Simulation summary

orthorhombic CsTl₂F₃ [Pmc2₁, orthorhombic] by r2SCAN+rVV10 => electrons per atom (filled shells, F 2p) 5.7, band centre from the valence band top (filled shells, F 2p) -2.67 eV
monoclinic Pd₂Pt₈Ga [C2/m, monoclinic] by DFT-r2SCAN => electrons per atom (filled shells, Pd 4d) 9.3, band centre from the Fermi level (filled shells, Pd 4d) -2.74 eV, electrons per atom (filled shells, Pt 5d) 8.9, band centre from the Fermi level (filled shells, Pt 5d) -3.38 eV, electrons per atom (filled shells, Ga 4s) 1.2, band centre from the Fermi level (filled shells, Ga 4s) -7.85 eV
tetragonal Sc₂MgPd₉ [P4/mmm, tetragonal] by DFT-r2SCAN => electrons per atom (filled shells, Sc 3d) 1.7, band centre from the Fermi level (filled shells, Sc 3d) -2.59 eV, electrons per atom (filled shells, Pd 4d) 9.4, band centre from the Fermi level (filled shells, Pd 4d) -2.65 eV
Sr3O2(AsO4) [Cmc21] by DFT-r2SCAN => electrons per atom (filled shells, As 4s) 0.5, band centre from the valence band top (filled shells, As 4s) -8.43 eV, electrons per atom (filled shells, As 4p) 1.2, band centre from the valence band top (filled shells, As 4p) -4.95 eV, electrons per atom (filled shells, O 2p) 5.1, band centre from the valence band top (filled shells, O 2p) -2.01 eV
triclinic C₁₀H₈O₄N₆ [P1̄, triclinic] by r2SCAN+rVV10 => electrons per atom (filled shells, N 2p) 2.9, band centre from the valence band top (filled shells, N 2p) -5.77 eV
hexagonal VMoTe₄ [P6̄m2, hexagonal] by r2SCAN+rVV10 => electrons per atom (filled shells, V 3d) 3.9, band centre from the valence band top (filled shells, V 3d) -1.79 eV, electrons per atom (filled shells, Mo 4d) 5.4, band centre from the valence band top (filled shells, Mo 4d) -2.28 eV, electrons per atom (filled shells, Te 5s) 1.8, band centre from the valence band top (filled shells, Te 5s) -11.30 eV
tetragonal hafnium monosulfide [I4₁md, tetragonal] by DFT-r2SCAN => electrons per atom (filled shells, Hf 5d) 3.2, electrons per atom (filled shells, S 3p) 4.4, band centre from the valence band top (filled shells, S 3p) -6.03 eV
Mg7Ag [Fm-3m] by DFT-r2SCAN => electrons per atom (filled shells, Ag 4d) 9.9, band centre from the Fermi level (filled shells, Ag 4d) -5.11 eV
orthorhombic LaCuSi₂ [Cmcm, orthorhombic] by DFT-r2SCAN => electrons per atom (filled shells, Si 3p) 2.9, band centre from the Fermi level (filled shells, Si 3p) -3.40 eV
Sr2AlIrO6 [Fm-3m] by DFT-r2SCAN => electrons per atom (filled shells, Al 3p) 0.6, band centre from the Fermi level (filled shells, Al 3p) -5.83 eV, electrons per atom (filled shells, Ir 5d) 6.4, band centre from the Fermi level (filled shells, Ir 5d) -4.73 eV, electrons per atom (filled shells, O 2p) 5.1, band centre from the Fermi level (filled shells, O 2p) -3.85 eV
YBi3 [Pmm2] by r2SCAN+rVV10 => electrons per atom (filled shells, Y 4d) 1.8, band centre from the Fermi level (filled shells, Y 4d) -2.35 eV, electrons per atom (filled shells, Bi 6s) 1.8, band centre from the Fermi level (filled shells, Bi 6s) -10.88 eV, electrons per atom (filled shells, Bi 6p) 3.4, band centre from the Fermi level (filled shells, Bi 6p) -2.57 eV
Sr2InSbSe5 [Cmc21] by r2SCAN+rVV10 => electrons per atom (filled shells, Se 4p) 4.9, band centre from the valence band top (filled shells, Se 4p) -2.41 eV
orthorhombic La₃Ru₂Sn₂ [Immm, orthorhombic] by DFT-r2SCAN => electrons per atom (filled shells, Sn 5s) 1.3, band centre from the Fermi level (filled shells, Sn 5s) -7.52 eV, electrons per atom (filled shells, Sn 5p) 2.8, band centre from the Fermi level (filled shells, Sn 5p) -2.12 eV
monoclinic Sc₃Zn₂Al₄ [C2/m, monoclinic] by DFT-r2SCAN => electrons per atom (filled shells, Sc 3d) 2.0, band centre from the Fermi level (filled shells, Sc 3d) -1.62 eV, electrons per atom (filled shells, Zn 3d) 9.9, band centre from the Fermi level (filled shells, Zn 3d) -7.53 eV, electrons per atom (filled shells, Al 3p) 2.7, band centre from the Fermi level (filled shells, Al 3p) -2.83 eV
monoclinic CrNb₂Te₆ [C2/m, monoclinic] by r2SCAN+rVV10 => electrons per atom (filled shells, Te 5p) 4.2, band centre from the Fermi level (filled shells, Te 5p) -2.81 eV
AgW2O2F9 [P2/c] by r2SCAN+rVV10 => electrons per atom (filled shells, F 2p) 5.5, band centre from the valence band top (filled shells, F 2p) -3.87 eV
tetragonal TaV₂W₂Si₁₀ [I4/mmm, tetragonal] by DFT-r2SCAN => electrons per atom (filled shells, Si 3p) 2.7, band centre from the Fermi level (filled shells, Si 3p) -4.44 eV
tetragonal GaHfTe [P4/nmm, tetragonal] by DFT-r2SCAN => electrons per atom (filled shells, Te 5s) 1.7, band centre from the Fermi level (filled shells, Te 5s) -12.05 eV, electrons per atom (filled shells, Te 5p) 4.2, band centre from the Fermi level (filled shells, Te 5p) -3.75 eV
tetragonal YTaRu₂ [P4/mmm, tetragonal] by DFT-r2SCAN => electrons per atom (filled shells, Y 4d) 2.1, band centre from the Fermi level (filled shells, Y 4d) -2.57 eV, electrons per atom (filled shells, Ta 5d) 3.7, band centre from the Fermi level (filled shells, Ta 5d) -3.54 eV, electrons per atom (filled shells, Ru 4d) 7.4, band centre from the Fermi level (filled shells, Ru 4d) -2.85 eV
monoclinic pentabismuth heptaoxide nitrate [P2₁/c, monoclinic] by DFT-r2SCAN => electrons per atom (filled shells, Bi 6s) 1.7, band centre from the valence band top (filled shells, Bi 6s) -7.91 eV, electrons per atom (filled shells, Bi 6p) 1.4, band centre from the valence band top (filled shells, Bi 6p) -3.05 eV, electrons per atom (filled shells, N 2p) 1.8, band centre from the valence band top (filled shells, N 2p) -8.37 eV
triclinic LaCoN₃ [P1̄, triclinic] by DFT-r2SCAN => electrons per atom (filled shells, N 2p) 3.4, band centre from the valence band top (filled shells, N 2p) -5.45 eV
trigonal silver indium molybdate [P3̄m1, trigonal] by DFT-r2SCAN => electrons per atom (filled shells, Ag 4d) 9.9, band centre from the valence band top (filled shells, Ag 4d) -0.90 eV, electrons per atom (filled shells, In 5s) 0.4, band centre from the valence band top (filled shells, In 5s) -6.40 eV, electrons per atom (filled shells, In 5p) 0.7, band centre from the valence band top (filled shells, In 5p) -4.67 eV
monoclinic Er₃Ni₁₉B₁₀ [C2/m, monoclinic] by DFT-r2SCAN => electrons per atom (filled shells, Er 5d) 2.2, band centre from the Fermi level (filled shells, Er 5d) -3.58 eV, electrons per atom (filled shells, Ni 3d) 8.8, band centre from the Fermi level (filled shells, Ni 3d) -2.47 eV, electrons per atom (filled shells, B 2p) 2.8, band centre from the Fermi level (filled shells, B 2p) -4.68 eV
cubic LiNbCoGa [F4̄3m, cubic] by DFT-r2SCAN => electrons per atom (filled shells, Nb 4d) 4.4, band centre from the valence band top (filled shells, Nb 4d) -2.19 eV, electrons per atom (filled shells, Co 3d) 7.9, band centre from the valence band top (filled shells, Co 3d) -1.76 eV, electrons per atom (filled shells, Ga 4s) 1.1, band centre from the valence band top (filled shells, Ga 4s) -7.13 eV
monoclinic Hf₆CO [C2/m, monoclinic] by DFT-r2SCAN => electrons per atom (filled shells, Hf 5d) 2.9, band centre from the Fermi level (filled shells, Hf 5d) -1.90 eV, electrons per atom (filled shells, C 2p) 3.3, band centre from the Fermi level (filled shells, C 2p) -3.81 eV, electrons per atom (filled shells, O 2p) 4.8, band centre from the Fermi level (filled shells, O 2p) -7.57 eV
orthorhombic V₅W₆Mo [Immm, orthorhombic] by DFT-r2SCAN => electrons per atom (filled shells, V 3d) 3.9, band centre from the Fermi level (filled shells, V 3d) -1.64 eV, electrons per atom (filled shells, W 5d) 5.0, band centre from the Fermi level (filled shells, W 5d) -2.28 eV, electrons per atom (filled shells, Mo 4d) 5.3, band centre from the Fermi level (filled shells, Mo 4d) -2.75 eV
tetragonal RhSnIrO₆ [P4₂nm, tetragonal] by DFT-r2SCAN => electrons per atom (filled shells, Rh 4d) 7.1, band centre from the Fermi level (filled shells, Rh 4d) -3.00 eV, electrons per atom (filled shells, Sn 5s) 0.6, band centre from the Fermi level (filled shells, Sn 5s) -7.79 eV, electrons per atom (filled shells, Sn 5p) 0.8, band centre from the Fermi level (filled shells, Sn 5p) -5.86 eV
SrPt8P2 [C2/m] by DFT-r2SCAN => electrons per atom (filled shells, Pt 5d) 9.0, band centre from the Fermi level (filled shells, Pt 5d) -3.47 eV, electrons per atom (filled shells, P 3p) 3.4, band centre from the Fermi level (filled shells, P 3p) -6.07 eV
orthorhombic Na₄SnTe₄ [P2₁2₁2₁, orthorhombic] by r2SCAN+rVV10 => electrons per atom (filled shells, Sn 5s) 1.3, band centre from the valence band top (filled shells, Sn 5s) -7.66 eV, electrons per atom (filled shells, Sn 5p) 2.3, electrons per atom (filled shells, Te 5s) 1.8, band centre from the valence band top (filled shells, Te 5s) -10.21 eV, electrons per atom (filled shells, Te 5p) 4.8
monoclinic TlBaNbSe₄ [P2₁/m, monoclinic] by r2SCAN+rVV10 => electrons per atom (filled shells, Tl 6s) 1.9, band centre from the valence band top (filled shells, Tl 6s) -3.99 eV, electrons per atom (filled shells, Tl 6p) 0.9, electrons per atom (filled shells, Ba 5p) 6.0, band centre from the valence band top (filled shells, Ba 5p) -12.34 eV, electrons per atom (filled shells, Nb 4d) 4.0
tetragonal NiPt₃Zn₄ [I4/mmm, tetragonal] by DFT-r2SCAN => electrons per atom (filled shells, Ni 3d) 9.1, band centre from the Fermi level (filled shells, Ni 3d) -1.43 eV, electrons per atom (filled shells, Pt 5d) 9.3, band centre from the Fermi level (filled shells, Pt 5d) -3.49 eV, electrons per atom (filled shells, Zn 3d) 10, band centre from the Fermi level (filled shells, Zn 3d) -7.41 eV
NdAu2Si2 [I4/mmm] by DFT-r2SCAN => electrons per atom (filled shells, Nd 5d) 2.3, band centre from the Fermi level (filled shells, Nd 5d) -2.96 eV, electrons per atom (filled shells, Au 5d) 9.6, band centre from the Fermi level (filled shells, Au 5d) -5.72 eV, electrons per atom (filled shells, Si 3p) 3.1, band centre from the Fermi level (filled shells, Si 3p) -4.14 eV